Computed values

At the scalar-relativistic ωB97M-V level, a pair of neutral Sn and Hg atoms in vacuum (most stable electronic state found, E = 0 for the dissociated atoms) (remark: not checked against measurements) shows an interaction energy ΔE_int at 1.5 Å of 39.79 eV, an interaction energy ΔE_int at 1.6 Å of 25.91 eV, an interaction energy ΔE_int at 1.8 Å of 10.81 eV, an interaction energy ΔE_int at 2 Å of 4.227 eV, an interaction energy ΔE_int at 2.2 Å of 1.371 eV and an interaction energy ΔE_int at 2.4 Å of 0.180 eV.